{"formula": "NbZrSn₂O₈", "sg": "P4̄m2, tetragonal", "xc": "optB88-vdW", "remark": "doubtful: it includes the strain energy of another functional's geometry", "E_f [eV atom⁻¹]": -2.5}
{"formula": "TaPO₅", "sg": "C2/c, monoclinic", "case": "on the lattice of VPO5", "xc": "LAK", "calculated band gap [eV]": 4.7}